First-principles data

Co1 F8 Mn2 Zn1 (#10) | DFT-PBE | formation energy -2.13 eV per atom
Cd1 Ni1 O2 (#166) | DFT (LDA) | calculated gap between filled and empty levels 0.000 eV
Nb2Se3 (P-1), neutral Se interstitial, 30-atom cell | DFT (r2SCAN) | density of states within about 0.4 eV of the Fermi level 0.396 states/eV per atom
ordered Hf1.5Ti0.5N (#38) | DFT-PBEsol | density of states within about 0.2 eV of the Fermi level 0.439 states/eV per atom
(001) B19 MoIr surface, t_film = 9.6 Å | DFT-PBEsol | density of states within about 0.2 eV of the Fermi level 0.926 states/eV per atom
GeSb2Te4, neutral Te vacancy (next to 3 Ge) in a sheet, 28-atom cell | DFT-PBE (remark: doubtful) | work function 4.15 eV
(11-20) As3 Ga2 In1 surface (#156), t_film = 6.2 Å | DFT-PBEsol | ionization energy 5.01 eV
Ba2 K1 Nb3 O9 (#164) | DFT-PBEsol | density of states within about 0.4 eV of the Fermi level 0.204 states/eV per atom
Ge2NI (Pmn21), sheet, 1 layer | DFT-PBE | electron affinity 4.15 eV
Ge1 Mg2 O6 Si1 (#8), neutral O self-interstitial (O_i), simulation box of 30 atoms | DFT-PBE | largest shift of a host atom 0.751 Å
HfSnS4, (110) film, about 8 Å thick ({100} on the underlying cubic axes), with Se for the outermost S | HSE06@PBE | calculated smallest direct gap 1.643 eV
(11-20) Al2 N1 P1 surface (#156), t_film = 7.0 Å | hybrid DFT (HSE06) | electron affinity 3.35 eV